Calculated properties

AuBiSn (space group F-43m) by HSE06 => mean Fermi speed 7.972 10⁵ m/s
Mn2AlGe (space group I4mm), -1% uniaxial strain along [110] by optPBE-vdW (remark: doubtful: the average over energy may be far from the value at the Fermi level itself, and can even change the other way) => density of states N(E) averaged over approximately EF ± 0.2 eV 0.684 states/eV per atom
Al3CoPt2 (space group P4/mmm), uniaxial strain ε = +1.5% along [110] by r²SCAN => density of states N(E) averaged over approximately EF ± 0.2 eV 0.551 states/eV per atom, strain energy per atom 1.790 meV atom⁻¹, uniaxial stress σ (positive in tension) 2.445 GPa
Au3Bi2KRb2 (space group R-3m), at 2 gigapascals by r²SCAN => volume per atom 31 Å³ per atom
Au4GaHf4In3 (space group P-43m) by r²SCAN => volume per atom 22 Å³ per atom
hafnium trialuminide (space group Pm-3m), at 12 gigapascals by MACE-MPA-0 (machine-learned potential) => volume per atom 16 Å³ per atom
As3In4Sb (space group R3m), (0001) biaxial strain, ε = -1.5% by r²SCAN => strain along the (0001) plane normal 0.897 %
GaMgZn (space group I4mm) by SCAN+rVV10 => density of states N(E) averaged over approximately EF ± 0.2 eV 0.307 states/eV per atom, mean Fermi speed 13.46 10⁵ m/s
GeSi (space group P-4m2) by optPBE-vdW => ΔHf 0.0 eV/atom
As4Ga5InNP (space group Pmm2) by PBEsol => lowest optical-branch frequency at the BZ center (negative for an imaginary mode) 56.71 cm-1
Cd2Hg4S3Se3 (space group P1) by r²SCAN => cell parameter a 6.976 Å, length of lattice vector b 7.391 Å, unit-cell parameter c 7.392 Å, calculated density 6.841 g/cm3, average nearest-neighbor distance 2.581 Å
Ga6Se5S (space group Cm) by HSE06+D3(BJ) => ΔHf -0.7 eV/atom
CdGeSe4Zn (space group I-4) by PBEsol => lowest optical-branch frequency at the BZ center (negative for an imaginary mode) 59.42 cm-1, mean high-frequency relative permittivity 7.635, directionally averaged long-wavelength refractive index 2.763
AlMo2N4Zr (space group P3m1) by PBEsol => ΔHf -0.7 eV/atom
Al4PAs3 (space group R3m), -1% biaxial strain in the (0001) plane by PET-OMAD-S (machine-learned potential) => orientation-averaged phonon thermal conductivity at 300 K 42.29 W m-1 K-1, lattice thermal conductivity perpendicular to the c axis at 300 K 46.86 W m-1 K-1, orientation-averaged phonon thermal conductivity at 300 K for isotopically pure material 42.29 W m-1 K-1
vanadium monoselenide (space group P6_3/mmc) by SCAN (remark: not the ground state) => net magnetic moment μ 1.5 μB/atom
MgSc3O (space group Pm-3m), +4.5% shear strain between [110] and [001] by SevenNet-l3i5 (machine-learned potential) => lowest optical-branch frequency at the BZ center (negative for an imaginary mode) 45.03 cm-1
Ca2LaY (space group P4mm) by PET-OMat-S (machine-learned potential) => compression modulus 22 GPa
GaInSe2 (space group Cm) by r²SCAN+rVV10 => ΔHf -0.6 eV/atom
Au9Nb2Sb (space group P-3m1) by LDA (remark: doubtful: a missing or small moment may come from starting with too little spin, or none) => density of states N(E) averaged over approximately EF ± 0.4 eV 0.925 states/eV per atom
InPSTe3 (space group P1) by AFQMC => energy of cohesion 2.842 eV/atom
strontium telluride (space group Pm-3m), lattice fixed to that of BaTe by PET-OMAD-S (machine-learned potential) (remark: without LO-TO splitting) => highest phonon wavenumber at q = 0 (without LO–TO splitting) 42 cm-1
SeSn5Te4 (space group C2/m) by r²SCAN (remark: doubtful: differences from other cells or methods may come from unequal k-meshes, smearings or other settings) => frequency of the highest optical mode at Γ in the computed cell 117.8 cm-1
AlBa2BiO6 (space group Fm-3m) by LDA (remark: without LO-TO splitting) => highest phonon wavenumber at q = 0 (without LO–TO splitting) 688 cm-1
GaSe2Y3 (space group Immm), (001) biaxial strain, ε = +2% by HSE06 => density of states N(E) averaged over approximately EF ± 0.2 eV 0.170 states/eV per atom, strain energy per atom 8.083 meV atom⁻¹, avg. in-plane stress (+ = tension) 2.575 GPa
HfPd2 (space group P6/mmm) by PBEsol => lowest optical-branch frequency at the BZ center (negative for an imaginary mode) -64.94 cm-1
BaCaLi2P2 (space group P-3m1) by PBEsol (remark: without LO-TO splitting) => highest phonon wavenumber at q = 0 (without LO–TO splitting) 416 cm-1
In4S3Se (space group Cm) by rVV10 => volume per atom 28 Å³ per atom
AlN5Sc4 (space group I4/m) by PBEsol => single-crystal elastic constant C33 408.0 GPa, single-crystal elastic constant C44 175.1 GPa, Poisson's ratio from the Hill-averaged bulk and shear moduli 0.203, speed of sound (longitudinal, polycrystalline) 10.02 km/s, isotropic aggregate VS 6.119 km/s, Debye characteristic temperature from elastic data 913.3 K
CsRbTe2 (space group Pmc2_1), (001) biaxial strain, ε = +1% by r²SCAN => strain energy per atom 0.556 meV atom⁻¹, avg. in-plane stress (+ = tension) 0.201 GPa
Mg2P2Sr (space group P-3m1) by WC => calculated bandgap 1.4 eV
Sn3SeS5 (space group R3) by r²SCAN => electron effective mass m* 0.42 m_e